r2SCAN+rVV10 run on T-phase (P42/nmc) ZrO2 (112) film with 5 layers of metal ions and vacuum on both sides, Miller indices referred to a 3.6 × 3.6 × 5.2 Å cell, clean surface, symmetry-constrained (remark: the same calculation in HSE06 missed its lab check; keeps its phase only while its symmetry is held; the k-mesh can miss a band edge) finished: ionisation energy (from the bulk band edge, mean of both faces) = 6.54 eV
HSE06 on r2SCAN+rVV10 geometries run on unsupported 4-cation-layer HfO2 (001) slab cleaved from the monoclinic P21/c phase, 26 Å² surface cell, 2 H2O added to each of the top and bottom faces (remark: this method missed its lab check; sensitive to the arrangement of H; the k-mesh can miss a band edge) finished: ionisation energy (from the bulk band edge, mean of both faces) = 6.99 eV
r2SCAN+rVV10 run on free-standing (211) slab of antipolar orthorhombic (Pbca) Hf0.5Zr0.5O2 with 5 cation layers, cations ordered in alternating Hf and Zr planes, 4 H2O added to each face of the 90 Å² surface cell, Miller indices for a 10.0 × 5.2 × 5.1 Å cell (remark: not checked against measurements; sensitive to the arrangement of H; the k-mesh can miss a band edge) finished: ionisation energy (face with the higher vacuum level) = 6.66 eV, ionisation energy (face with the lower vacuum level) = 6.29 eV, electron affinity (face with the higher vacuum level) = 2.29 eV, electron affinity (face with the lower vacuum level) = 1.92 eV, calculated band gap (counting any surface states) = 4.4 eV